Computed values

formula	case	functional	shortest V–phosphoryl O bond distance [Å]	longest V–O(phosphoryl) distance [Å]	shortest V–O(water) distance [Å]	longest V–O(aqua) distance [Å]
[V(C2H6O7P2)(H2O)4]+ (solvent: water)	octahedral, triplet, ligand bound by 2 phosphoryl O, protonated at alcohol O and phosphoryl O ×2; ligand, in any protonation state: 1-hydroxyethane-1,1-diphosphonate	B3LYP-D4/C-PCM with no outer waters	1.948	1.971	2.048	2.066